Simulation summary

* praseodymium rhodium germanide Pr2RhGe2 (C2/m, monoclinic): PBE formation energy per atom -0.84 eV/atom